Computed values

[HSE03] 1T-HfTe2 in P-3m1, Fe substituting for Hf, 1 in 9: net spin moment of the cell = 5.103 μB, largest spin moment on one atom = 3.825 μB
[HSEsol] orthorhombic CuO2Sr, Ru_Cu center, 1 out of 8 (remark: doubtful: the run may have ended in a false, metastable or unconverged electronic or spin state): net spin moment of the cell = 7 μB
[r²SCAN] Y2Cu2Te in P-6m2, Mn substituting for Cu (site 2 of 2), 25% Mn (remark: doubtful): net spin moment of the cell = 3.246 μB
[r²SCAN] wurtzite-derived Mg2N3P, Ir_Mg center, 1 out of 12: net spin moment of the cell = 1 μB, largest spin moment on one atom = 0.510 μB